Computed values

## monoclinic arsenic triselenide [C2/m, #12], K at an interstitial site
DFT-HSE06 results
remark: this charge state isn't settled
nearest-neighbor K-Se distance (charge state +1): 2.94 Å